Calculated properties

According to r2SCAN, interstitial hydrogen (Hᵢ) in theta-aluminum oxide (charge -1, Cs symmetry, local vibrational mode: the highest of 3, an asymmetric Al-H-Al stretch) has a harmonic wavenumber of 2064 cm-1 and a harmonic wavenumber (D in place of the defect's H) of 1477 cm-1.

At the HSE06 ΔSCF on r2SCAN+rVV10 geometries level, an O atom (in O2S; bonded to S) of reacted SO2 (turned into CH3O2S (with CH3 from the slab, on Si)) on α-cristobalite SiO₂(101) slab terminated by 2.4 Me3SiO and 2.4 OH groups per nm² of surface (surface coverage 0.61 nm⁻²) (remark: not checked against measurements; one of several forms of this termination; other products may be lower) shows a core-level O 1s binding-energy shift (relative to O bonded to S in gaseous SO2) of -3.85 eV.

According to r2SCAN+rVV10, HBr adsorbed on β-Si3N4(0001) with 6.0 Cl and 6.0 NH per nm² (coverage 0.67 per nm², intact) has a shortest hydrogen bond (Br-H···Cl, from the adsorbate's H to the acceptor) of 2.59 Å and a largest change in Br-H bond length on adsorption of 0.006 Å.

At the RPBE//rev-vdW-DF2 level, the reaction Ir(cod)(Cp)* → Ir(cyclo[CCH2CH2CHCHCH2CH2CH])(Cp)* + H* on Ir(111) precovered with 7.4 O per nm² (1.61 nm² cell, cod: 1,5-cyclooctadiene) (remark: the barrier may be too high, as the path starts above the reactants' lowest state) shows an energy of the transition state less that on the clean surface, both relative to the gas of 0.08 eV.